crystal & symmetry & system & functional & remark & atomic volume [Å³ per atom] \\
\hline
Ba2O6SeZn & Fm-3m, No. 225 & - & HSE06 & - & 12.6 \\
Ga4PAsSb2 & Amm2 & - & PBEsol & - & 24.8 \\
InPd2Ta & P4/mmm, No. 123 & - & HSE12s & - & 17.2 \\
Ca2Ni3CuSnSi & P3m1 & - & SOGGA & - & 18.1 \\
Sc3N & R-3c & -1.5% biaxial strain in the (10-10) plane & SevenNet-0 (machine-learned potential) & - & 18.2 \\
Al6Ni5 & Immm, No. 71 & - & BEEF-vdW & - & 13.0 \\
AgSc2AsSe2 & I-4m2 & - & PET-OMat-S (machine-learned potential) & - & 28.3 \\
AgAl3Ti & P3m1, No. 156 & - & LDA & - & 17.3 \\
CaN3Ru & Cmcm, No. 63 & - & PBEsol & - & 13.4 \\
Ag3Sn5 & Pmmm, No. 47 & - & r2SCAN & - & 23.3 \\
BaSrSbBr & R3m & - & rev-vdW-DF2 & - & 40.1 \\
AlAu2Ca2Ga3 & Cm, No. 8 & +2.4% uniaxial deformation along [100] & r2SCAN & - & 19.9 \\
C6H10S6 & C2, No. 5 & pressurized to 6 GPa & rVV10 & - & 10.4 \\
HfTiNbGe & P4mm & - & r2SCAN & - & 17.7 \\
Al2MnRu3 & P4/mmm, No. 123 & - & MACE-MPA-0 (machine-learned potential) & not the ground state & 13.5 \\
Ni2RuSi5Ti2 & I4mm, No. 107 & I4mm site ordering, fraction of unlike pairs = 69% & SevenNet-l3i5 (machine-learned potential) & doubtful: it relaxed to a cell whose proportions differ from the given one's by over 8% & 12.8 \\
Se2Y & P4/nmm, No. 129 & - & AM05 & - & 22.5 \\
Zn2PSb3 & Cmc21 & - & PBEsol & - & 26.8 \\
AsBa4Mg4O2P3 & Amm2, No. 38 & -4.5% (010) biaxial strain & r2SCAN & - & 20.8 \\
C6H9BrN2Se2 & C2/c, No. 15 & - & r2SCAN+D3(BJ) & doubtful: the cell isn't fully relaxed & 11.9 \\
Bi2CsKZn2 & P-3m1, No. 164 & - & PBEsol & - & 35.4 \\
Ag2CuInS4 & Ama2, No. 40 & - & r2SCAN & - & 21.9 \\
FeLa2RuSi4 & Amm2, No. 38 & - & PBEsol & - & 18.1 \\
Pd5PbAs & P4/mmm & -0.8% biaxial strain in the (001) plane & r2SCAN & - & 16.7 \\
Al5Co2Cu2Ni & Cm, No. 8 & - & SevenNet-l3i5 (machine-learned potential) & - & 13.4 \\
Ag2CaCuF8 & I-4, No. 82 & - & r2SCAN & - & 12.6 \\
Hg2S6SnZn3 & P1, No. 1 & -3.6% uniaxial deformation along [100] & PBEsol & - & 22.8 \\
H4Pb & C2/c, No. 15 & pressurized to 2 GPa & rev-vdW-DF2 & - & 12.6 \\
Ag2CuSn9 & C2/m, No. 12 & - & PBEsol & - & 24.1 \\
Ru4Si3Ge & R3 & -1.2% uniaxial strain along [1-100] & r2SCAN & - & 13.3 \\
LaRuGe2 & P21/m & - & PBEsol & - & 20.2 \\
ScNb3C2P2 & P3m1 & - & r2SCAN & - & 14.0 \\